DFT results

With r2SCAN, we obtain for CeAgCd (P63/mmc) a density of 8.44 g/cm³, an energy above competing phases of -13 meV/atom, a cohesive energy of 2.95 eV/atom and a states at Fermi level of 0.64 per eV per atom.

Calculations on CaAgGe (C2/m) with r2SCAN yield a density of 5.63 g/cm³, an energy above competing phases of 63 meV/atom, a cohesive energy of 3.41 eV/atom and a states at Fermi level of 0.40 per eV per atom.

With r²SCAN+rVV10, we obtain for TlTe2 (Cmcm) a density of 7.01 g/cm³, an energy above competing phases of 74 meV/atom, a cohesive energy of 2.57 eV/atom and a states at Fermi level of 0.30 per eV per atom.

Calculations on MgCu5 (R32) with r2SCAN yield a density of 7.64 g/cm³, an energy above competing phases of 63 meV/atom, a cohesive energy of 3.53 eV/atom and a states at Fermi level of 0.29 per eV per atom.